Calculated properties

La<sub>4</sub>Zn<sub>2</sub>O (space group I4/mmm) was studied in HSE12s, where its theoretical band gap E<sub>g</sub> equals 0.0 eV.
PtPdAgMg (space group Pmmm) was studied in HSE06 hybrid DFT, where its mean atomic volume equals 16 Å3/atom.
Within r2SCAN meta-GGA, BaLaAgS<sub>3</sub> (space group Cmcm) (+3% strain applied along the [001] axis) is found to have a lowest zone-center optical phonon frequency (negative if imaginary) of 47.59 cm⁻¹.
La<sub>2</sub>LuScO<sub>6</sub> (space group P2<sub>1</sub>/c) was studied in r2SCAN meta-GGA, where its static ε<sub>r</sub> equals 30.
Zn<sub>6</sub>S<sub>3</sub>Se<sub>2</sub>Te (space group P3m1) (biaxial ε<sub>∥</sub> = +1.5%, (0001) plane) was studied in HSE06 hybrid DFT, where its theoretical E<sub>g</sub> (direct) equals 1.320 eV, its E(ε) − E(0) equals 3.983 meV per atom and its direction-averaged in-plane stress σ<sub>ip</sub> (positive for tension) equals 1.852 GPa.
Within r2SCAN meta-GGA, KTaF6 (space group R-3m) (remark: doubtful: two programs disagree under PBEsol) is found to have a lowest zone-center optical phonon frequency (negative if imaginary) of -47.10 cm⁻¹.
Zr2WMo3N6 (space group P312) was studied in optB86b-vdW, where its average DOS within approximately ±0.4 eV of the Fermi level equals 0.338 states/eV per atom.
Within DFT (PBEsol), TiSnS2Te2 (space group C2) is found to have a bulk elastic modulus of 8 GPa.
Cu<sub>2</sub>CaGeTe<sub>4</sub> (space group I-42m) (biaxial ε<sub>∥</sub> = -1.6%, (100) plane) was studied in DFT (PBEsol), where its mean atomic volume equals 29 Å3/atom.
AuSnBi (space group F-43m) was studied in DFT-LDA, where its mean Fermi velocity ⟨v<sub>F</sub>⟩ equals 7.699 10⁵ m/s.
CsZnGaF<sub>6</sub> (space group P312) was studied in HSE06 hybrid DFT, where its theoretical E<sub>g</sub> (direct) equals 7.463 eV and its hole effective mass (harmonic mean over directions) equals 4.216 m_0.
Within HSE06+BSE, Sr<sub>2</sub>SCl<sub>2</sub> (space group P-3m1) is found to have a lowest direct exciton binding energy of 1.060 eV, an energy of the first bright exciton of 4.175 eV and a refractive index at 589 nm including excitonic effects of 1.972.
Within r2SCAN+D3(BJ), Ge3P4 (space group P-43m) (on the lattice of Si3P4) is found to have an average DOS within approximately ±0.2 eV of the Fermi level of 0.066 states/eV per atom.
AgInSTe (space group Cc) was studied in r2SCAN meta-GGA, where its theoretical band gap E<sub>g</sub> equals 0.6 eV.
Experiment gives CaF2 (Fm-3m) a formation enthalpy of -1219.6 kJ/mol (fluorite, 298 K). Within HSE06 hybrid DFT, fluorite calcium fluoride (remark: doubtful: it includes the strain energy of another functional's geometry) is found to have a ΔH<sub>f</sub> of -4.1 eV/atom.
TaSnSSe3 (space group P3m1) (+1.5% shear strain between [11-20] and [1-100]) was studied in rVV10 (remark: without LO-TO splitting), where its highest Γ-point phonon frequency equals 302 cm⁻¹.
Within DFT (PBEsol), ordered InPSTe<sub>2.5</sub>Se<sub>0.5</sub> (space group P1) (+0.5% strain applied along the [010] axis) is found to have a mean atomic volume of 30 Å3/atom.
Within HISS, Pb<sub>6</sub>SnSe<sub>7</sub> (space group R-3m) is found to have a theoretical E<sub>g</sub> (direct) of 0.714 eV.
Ru2Pt3 (space group R-3m) (+2.4% biaxial strain in the (0001) plane) was studied in HSE06 hybrid DFT, where its theoretical band gap E<sub>g</sub> equals 0.0 eV.
La<sub>2</sub>Rh<sub>6</sub>BC (space group Fm-3m) was studied in HISS, where its mean atomic volume equals 15 Å3/atom.
Within HISS, ordered CdS<sub>0.5</sub>Se<sub>0.5</sub> (space group I4<sub>1</sub>/amd) is found to have a theoretical E<sub>g</sub> (direct) of 1.950 eV.
ordered Cs<sub>1.5</sub>Na<sub>0.5</sub>Mo<sub>0.5</sub>W<sub>0.5</sub>O<sub>4</sub> (space group P3m1) (biaxial ε<sub>∥</sub> = +1%, (0001) plane) was studied in r2SCAN meta-GGA, where its mean atomic volume equals 21 Å3/atom.
ZrPt<sub>2</sub>SSe<sub>5</sub> (space group P3m1) (+2.25% strain applied along the [0001] axis) was studied in MS-B86bl, where its average DOS within approximately ±0.2 eV of the Fermi level equals 0.101 states/eV per atom.
Zn<sub>2</sub>NiCu (space group P4/mmm) was studied in rMS-RPBEl, where its ΔH<sub>f</sub> equals -0.2 eV/atom.